First-principles data

Q: What does SOGGA11 give for Pb2SrS3 (space group Immm) (on the lattice of Ba2SrS3)?
A: The lowest optical phonon at the zone centre (negative if imaginary) is -73.52 cm⁻¹.